Computed values

Zn$_{2}$Ga$_{7}$As$_{9}$ (space group Imm2, No. 44), (0 1 0) slab by r²SCAN => surface energy 0.69 J/m2
Cu$_{2}$HgGeSe$_{2}$S$_{2}$ (space group C2, No. 5), (1 1 0) slab by r²SCAN => surface energy 0.41 J/m2
antiperovskite Mg$_{3}$BiN, (2 1 0) slab by r²SCAN => surface energy 0.96 J/m2
Ga$_{2}$(NH$_{2}$)F$_{5}$ (space group C2, No. 5), (2 0 -1) slab by r²SCAN => surface energy 0.56 J/m2
KHg$_{4}$Ga$_{5}$S$_{12}$ (space group P1, No. 1), (0 1 -1) slab by r²SCAN => surface energy 0.40 J/m2
Sc$_{5}$Ta$_{2}$N$_{8}$ (space group Immm, No. 71), (1 1 0) slab by r²SCAN => surface energy 1.28 J/m2
HfTi$_{2}$B$_{6}$ (space group R-3m, No. 166), (11-23) slab by r²SCAN => surface energy 3.13 J/m2
MgSnSe2 (space group Pnma), (001) surface by r²SCAN+rVV10 => surface energy 0.29 J/m2
Mg$_{11}$Zn$_{4}$ScS$_{16}$ (space group I4/mmm, No. 139), (3 1 0) slab by GGA-PBEsol => surface energy 0.64 J/m2
Ta7WSi16 (space group F222), (010) surface by r²SCAN => surface energy 2.32 J/m2
Li5Hf13N16 (space group P2/m), (001) surface by r²SCAN => surface energy 0.42 J/m2
LiGeB$_{6}$ (space group Cmce, No. 64), (1 2 0) slab by r²SCAN => surface energy 2.46 J/m2
ZrFe$_{2}$Si$_{2}$ (space group I4/mmm, No. 139), (1 0 3) slab by r²SCAN => surface energy 1.78 J/m2
Y$_{8}$C$_{3}$OSe$_{4}$ (space group R-3m, No. 166), (01-12) slab by r²SCAN => surface energy 0.81 J/m2
NbVCo$_{2}$Si$_{2}$ (space group P-4m2, No. 115), (0 0 1) slab, non-spin-polarized by r²SCAN (remark: may be polar) => surface energy 2.90 J/m2
pyrochlore yttrium pyrogermanate, (3 3 1) slab by r²SCAN (remark: may be polar) => surface energy 1.57 J/m2
BaSrLuH₇ (space group C2/c), (1 0 1) facet by r²SCAN => surface energy 0.45 J/m2
MgGa$_{2}$Al$_{2}$O$_{7}$ (space group P2$_{1}$/m, No. 11), (2 0 -1) slab by r²SCAN => surface energy 1.48 J/m2
ordered Hf$_{0.5}$Ti$_{0.5}$N (space group P6$_{3}$/mmc, No. 194), (10-12) slab by r²SCAN => surface energy 2.00 J/m2
Ni$_{7}$IrAs$_{7}$TeSe$_{8}$ (space group P1, No. 1), (0 1 -1) slab, non-spin-polarized by r²SCAN => surface energy 0.47 J/m2
L12 Ag3Au (space group Pm-3m), (221) surface by r²SCAN => surface energy 1.03 J/m2
FeNi$_{6}$Si (space group P4/mmm, No. 123), (0 0 1) slab by r²SCAN => surface energy 2.44 J/m2
Si2O3S2 (space group C2/c), (001) surface by r²SCAN => surface energy 0.88 J/m2
Ca$_{3}$InO (space group Pm-3m, No. 221), (1 0 0) slab by r²SCAN => surface energy 0.79 J/m2
Mg$_{3}$Ni$_{2}$ (space group P4$_{1}$32, No. 213), (1 0 0) slab, non-spin-polarized by r²SCAN => surface energy 1.13 J/m2
Mg$_{3}$Zn$_{8}$AlTe$_{12}$ (space group P1, No. 1), (1 -1 0) slab by r²SCAN => surface energy 0.28 J/m2
RbScTe$_{2}$ (space group P6$_{3}$/mmc, No. 194), (20-21) slab by r²SCAN+rVV10 => surface energy 0.48 J/m2
Hf4MoGe3 (space group I4/mcm), (301) surface by r²SCAN => surface energy 2.02 J/m2
VNiPt (space group Cmcm, No. 63), (0 1 0) slab by r²SCAN => surface energy 2.33 J/m2
TiAl3-type TaNi$_{3}$, (1 1 2) slab, non-spin-polarized by r²SCAN => surface energy 2.57 J/m2
BaMg$_{2}$AlSb$_{3}$ (space group C2/m, No. 12), (1 3 -1) slab by r²SCAN+rVV10 => surface energy 0.49 J/m2
Cu2Ge2Te3 (space group R-3m), (01-12) surface by r²SCAN => surface energy 0.19 J/m2